{"formula": "CsKUBr6", "sg": "F-43m", "xc": "HSE06", "largest spin moment on one atom [μB]": 1.947}